First-principles data

With PET-OMat-S (machine-learned potential), we obtain for BeOsSi (I4mm) a heat of formation of -0.5 eV per atom. With MS0, we obtain for Mg6Tl2N (Fm-3m) a heat of formation of -0.3 eV per atom. With r2SCAN meta-GGA, we obtain for RhAlCu4 (P4/mmm) a heat of formation of -0.1 eV per atom. Calculations on RbCaH2F (P4/mmm) with DFT-LDA yield a heat of formation of -1.6 eV per atom.